- TiSn4C5 (P3m1): PET-OMat-S (machine-learned potential) heat of formation 0.59 eV atom⁻¹
- Mn2HfMoO8 (Cmmm, #65): DFT-PBEsol Voigt–Reuss–Hill shear modulus 110.0 GPa, E_VRH 285.5 GPa, maximum local spin moment 2.553 Bohr magnetons, ν_H 0.297, longitudinal wave velocity of the polycrystalline aggregate 7.485 km/s, v_t (polycrystal) 4.019 km/s